Calculated properties

| compound | symmetry | theory | volume [Å³ per atom] |
|---|---|---|---|
| LaH2I | R-3m | PBEsol+D3(BJ) | 19.1 |